Computed values

We ran hybrid DFT (HSE06) on I₄MgSn (P3̄1m, no. 162) and found that its theoretical band gap E_g is 2.9 eV.